Calculated properties

Task: estimate the result of a mean-field microkinetic model on RPBE//rev-vdW-DF2 (worse than guessing on published processes) for thermal rhodium ALD on Rh(100) with CpRh(η4-butadiene) pulsed first and O2 second (doses: 10 Pa for 2 s then 100 Pa for 10 s, with 5 s purges) (remark: this model missed its lab check; the precursor already loosens a ligand as it lands; the model has no sink for the precursor's carbon, so any that stays limits growth; saturation is unsure, as dense layers rebuild the surface; self-limited growth).
Answer: net Rh growth per cycle (200 °C) 1.2 atoms/nm² and net Rh growth per cycle (300 °C) 0.95 atoms/nm²